Computed values

When Li4NbO5 [P-1, No. 2] is calculated with HSE06, the calculated Eg^dir is 1.88 eV.

When Cu2FeGaS4 [I-42m] is calculated with HSEsol, the ΔHf is -0.6 eV/atom.